Computed values

With PBEsol on rescaled r2SCAN geometries, we obtain for the Cl-O complex (substitutional Cl and off-center substitutional O on two Ni sites) in NiAl (#221) (CsCl-type, supercell with 108 lattice sites, 5.19 Å apart after relaxation, sites 4.05 Å apart in the perfect lattice, no host neighbours in common, O next to 4 Al and 1 Ni atoms) (remark: not checked against measurements; may include binding to the vacancy beside O; the interaction reaches far, so further shells and periodic images may matter) a binding energy of the complex (positive if association is favoured) of 0.034 eV. Calculations on the aqueous-phase process [Hg(H2O)6]²⁺ + C10H12N2O8⁴⁻ → [Hg(C10H12N2O8)(H2O)]²⁻ + 5 H2O (ligand, in any protonation state: ethylenediaminetetraacetate) with r2SCAN-D4/SMD//B3LYP-D4 with 12 explicit outer waters (remark: the same calculation in ωB97M-V/SMD missed its lab check; the method's mean absolute error on like measurements is 2.9 log units) yield a lg K for complex formation at 25 °C of 36.8.